Formula	Space group	Method	Result
Y2ZrO5	Pnma	DD-r2SCANH with spin-orbit coupling	computed band gap 5.51 eV
Mn2CoB2	Cmmm	r2SCAN	shear modulus 163 GPa; Young's modulus 391 GPa
BaAu<sub>3</sub>Si	P4/nmm	r2SCAN	shear modulus 25 GPa; Young's modulus 67 GPa
CuMgInTe<sub>3</sub>	I-42d	r2SCAN+rVV10	shear modulus 18 GPa; Young's modulus 47 GPa
Pb3CdSe4	Pm-3m	vdW-DF3-opt2	formation energy -0.50 eV/atom
CaGeN<sub>2</sub>	I-42d	r2SCANh	static dielectric constant 14.4
Mg<sub>2</sub>SeS	P-4m2	r2SCAN	lattice thermal conductivity along a at 300 K by the Boltzmann equation in r2SCAN 22.04 W/(m K); lattice thermal conductivity along b at 300 K by the Boltzmann equation in r2SCAN 22.04 W/(m K); lattice thermal conductivity along c at 300 K by the Boltzmann equation in r2SCAN 17.10 W/(m K); free path beyond which half of the heat is carried at 300 K by the Boltzmann equation in r2SCAN 99.4 nm; mean lattice thermal conductivity with one isotope of each element at 300 K by the Boltzmann equation in r2SCAN 21.83 W/(m K); share of the heat-carrying phonons' scattering that is by four-phonon collisions at 300 K by the Boltzmann equation in r2SCAN 10.4 %
ZrGe	Cmcm	r2SCAN	net magnetic moment 0.00 μB/atom